According to PBE, InGaZnO₄(112̄0) surface (R3m) (6.7 Å film) has a nearest-neighbor distance averaged over all atoms of 1.959 Å, a slab thickness between the outermost nuclei of 5.298 Å and a minimum distance between any two atoms of 1.867 Å.